Calculations on tetragonal Ca2Zn4InGa3 in P-4m2 with r²SCAN+rVV10 yield an electronic density of states near the Fermi level (within about 0.4 eV) of 0.312 states/eV per atom.

Calculations on a neutral barium self-interstitial (Ba_i) in cubic Ba2TiNbO6 in Fm-3m (simulation box of 30 atoms) with WC yield an electronic density of states near the Fermi level (within about 0.4 eV) of 0.239 states/eV per atom.

Calculations on a neutral tellurium self-interstitial (Te_i) in trigonal PtSeTe in P-3m1 (simulation box of 24 atoms) with r²SCAN+D3(BJ) yield an electronic density of states near the Fermi level (within about 0.4 eV) of 0.323 states/eV per atom.

Calculations on a neutral tantalum vacancy (V_Ta) (site 1 of 3) in trigonal Ta3MoSi2C6 in P3m1 (simulation box of 48 atoms) with MGGAC yield an electronic density of states near the Fermi level (within about 0.4 eV) of 0.379 states/eV per atom.

Calculations on gold-site cadmium (Cd_Au) (6-fold site) in rhombohedral YPdAu4 in R3m (doped with 25% cadmium) with AM05 yield an electronic density of states near the Fermi level (within about 0.4 eV) of 0.413 states/eV per atom.

Calculations on a neutral lanthanum vacancy (V_La) (site 3 of 3) in monoclinic La4Sb3O4 in C2 (simulation box of 33 atoms) with hybrid DFT (HSE06) yield an electronic density of states near the Fermi level (within about 0.4 eV) of 0.177 states/eV per atom.

Calculations on a neutral copper self-interstitial (Cu_i) in monoclinic Cu2Te (copper(I) telluride) in C2/m (simulation box of 24 atoms) with r²SCAN+D3(BJ)-ATM yield an electronic density of states near the Fermi level (within about 0.4 eV) of 0.220 states/eV per atom.

With DFT (PBEsol), we obtain for cadmium-site zinc (Zn_Cd) (6-fold site) in monoclinic Au3Cd5 in C2/c (sublattice concentration 1/20) an electronic density of states near the Fermi level (within about 0.4 eV) of 0.214 states/eV per atom.

Calculations on a neutral aluminum vacancy (V_Al) (site 2 of 2) in tetragonal TiRu4Al3 in I4/mmm (simulation box of 32 atoms) with DFT (r2SCAN) yield an electronic density of states near the Fermi level (within about 0.4 eV) of 0.735 states/eV per atom.

With hybrid DFT (HSE06), we obtain for Ti substituting for Nb in NbSn5 in Pmma (1 in 4) an electronic density of states near the Fermi level (within about 0.4 eV) of 0.371 states/eV per atom.

Calculations on a neutral Y-on-Au antisite (next to 4 Al, 5 Au and 1 Y) in YAu8Al4 in P-1 (26-atom cell) with r²SCAN-L yield an electronic density of states near the Fermi level (within about 0.4 eV) of 0.320 states/eV per atom.

With r²SCAN-L, we obtain for the neutral oxygen interstitial (O_i) in monoclinic Ga4Al4N7As in Cm (simulation box of 32 atoms) an electronic density of states near the Fermi level (within about 0.4 eV) of 0.003 states/eV per atom.